Computed values

[binary-encounter-Bethe (BEB) theory on G0W0 levels//ωB97X-D3(BJ)] gaseous Hf(SiMe3)(OMe)3, name: trimethoxo(trimethylsilyl)hafnium (remark: not checked against measurements): maximum total ionisation cross section by electron impact = 33.7 Å², peak position of the electron-impact ionization cross section = 72 eV
[binary-encounter-Bethe (BEB) theory on Hartree-Fock orbitals with an ωB97M-V threshold] gaseous Bi(vinyl)3, name: trivinylbismuth (remark: this method missed its lab check): maximum total ionisation cross section by electron impact = 19.6 Å²
[binary-encounter-Bethe (BEB) theory on G0W0 levels//ωB97X-D3(BJ)] gaseous BCl2(OMe), name: dichloro(methoxy)borane (remark: this method missed its lab check): maximum total ionisation cross section by electron impact = 12.7 Å²
[binary-encounter-Bethe (BEB) theory on Hartree-Fock orbitals with an ωB97M-V threshold] gaseous As(OEt), name: ethoxoarsenic (remark: this method missed its lab check): maximum total ionisation cross section by electron impact = 10.5 Å²
[binary-encounter-Bethe (BEB) theory on Hartree-Fock orbitals with an ωB97M-V threshold] gaseous Li(O2CH), name: (formato)lithium (remark: this method missed its lab check): maximum total ionisation cross section by electron impact = 6.15 Å²
[binary-encounter-Bethe (BEB) theory on G0W0 levels//ωB97X-D3(BJ)] gaseous ZnCl(OH), name: chloro(hydroxo)zinc (remark: this method missed its lab check): maximum total ionisation cross section by electron impact = 8.11 Å²
[binary-encounter-Bethe (BEB) theory on G0W0 levels//ωB97X-D3(BJ)] gaseous Ni(CO)(CNMe), name: carbonyl(methyl isocyanide)nickel (remark: not checked against measurements): maximum total ionisation cross section by electron impact = 15.6 Å², peak position of the electron-impact ionization cross section = 92 eV
[binary-encounter-Bethe (BEB) theory on Hartree-Fock orbitals with an ωB97M-V threshold] gaseous ZnMe(Me-amd), name: (N,N'-dimethylacetamidinato)(methyl)zinc (remark: this method missed its lab check): maximum total ionisation cross section by electron impact = 19.8 Å²
[binary-encounter-Bethe (BEB) theory on G0W0 levels//ωB97X-D3(BJ)] gaseous GaCl(NEtMe), name: chloro(ethylmethylamido)gallium (remark: this method missed its lab check): maximum total ionisation cross section by electron impact = 17.9 Å²
[binary-encounter-Bethe (BEB) theory on Hartree-Fock orbitals with an ωB97M-V threshold] gaseous SiMe3(NC4H8), name: trimethyl(pyrrolidino)silane (remark: this method missed its lab check): maximum total ionisation cross section by electron impact = 23.9 Å²
[binary-encounter-Bethe (BEB) theory on G0W0 levels//ωB97X-D3(BJ)] gaseous GaMe2(OEt), name: ethoxodimethylgallium (remark: this method missed its lab check): maximum total ionisation cross section by electron impact = 17.3 Å²
[binary-encounter-Bethe (BEB) theory on Hartree-Fock orbitals with an ωB97M-V threshold] gaseous Ga(OEt), name: ethoxogallium (remark: this method missed its lab check): maximum total ionisation cross section by electron impact = 9.95 Å²
[binary-encounter-Bethe (BEB) theory on G0W0 levels//ωB97X-D3(BJ)] gaseous isoprene, name: 2-methyl-1,3-butadiene (remark: this method missed its lab check): maximum total ionisation cross section by electron impact = 13.3 Å²
[binary-encounter-Bethe (BEB) theory on G0W0 levels//ωB97X-D3(BJ)] gaseous Ta(NtBu)(NMe2), name: (tert-butylimido)(dimethylamido)tantalum (remark: not checked against measurements): maximum total ionisation cross section by electron impact = 29.5 Å², peak position of the electron-impact ionization cross section = 68 eV
[binary-encounter-Bethe (BEB) theory on G0W0 levels//ωB97X-D3(BJ)] gaseous TiCl4(NH3), name: amminetetrachlorotitanium (remark: not checked against measurements): maximum total ionisation cross section by electron impact = 20.6 Å², peak position of the electron-impact ionization cross section = 70 eV
[binary-encounter-Bethe (BEB) theory on G0W0 levels//ωB97X-D3(BJ)] gaseous GeH3(OSiMe3), name: (trimethylsiloxy)germane (remark: this method missed its lab check): maximum total ionisation cross section by electron impact = 19.0 Å²
[binary-encounter-Bethe (BEB) theory on G0W0 levels//ωB97X-D3(BJ)] gaseous AlF2(NH2), name: amidodifluoroaluminium (remark: this method missed its lab check): maximum total ionisation cross section by electron impact = 7.23 Å²
[binary-encounter-Bethe (BEB) theory on Hartree-Fock orbitals with an ωB97M-V threshold] gaseous P(NH2)3, name: triaminophosphine (remark: this method missed its lab check): maximum total ionisation cross section by electron impact = 11.0 Å²
[binary-encounter-Bethe (BEB) theory on G0W0 levels//ωB97X-D3(BJ)] gaseous V(iPr)Cl3, name: trichloro(isopropyl)vanadium (remark: not checked against measurements): maximum total ionisation cross section by electron impact = 22.5 Å², peak position of the electron-impact ionization cross section = 72 eV
[binary-encounter-Bethe (BEB) theory on Hartree-Fock orbitals with an ωB97M-V threshold] gaseous GaMe3(NMe3), name: trimethyl(trimethylamine)gallium (remark: this method missed its lab check): maximum total ionisation cross section by electron impact = 22.7 Å²
[binary-encounter-Bethe (BEB) theory on G0W0 levels//ωB97X-D3(BJ)] gaseous VI4, name: vanadium tetraiodide (remark: not checked against measurements): maximum total ionisation cross section by electron impact = 25.6 Å², peak position of the electron-impact ionization cross section = 56 eV
[binary-encounter-Bethe (BEB) theory on G0W0 levels//ωB97X-D3(BJ)] gaseous H2O, name: water (remark: this method missed its lab check): maximum total ionisation cross section by electron impact = 2.49 Å²
[binary-encounter-Bethe (BEB) theory on G0W0 levels//ωB97X-D3(BJ)] gaseous CHFClBr, name: bromochlorofluoromethane (remark: this method missed its lab check): maximum total ionisation cross section by electron impact = 10.4 Å²
[binary-encounter-Bethe (BEB) theory on Hartree-Fock orbitals with an ωB97M-V threshold] gaseous ZnEt2(PMe3), name: diethyl(trimethylphosphine)zinc (remark: this method missed its lab check): maximum total ionisation cross section by electron impact = 26.5 Å²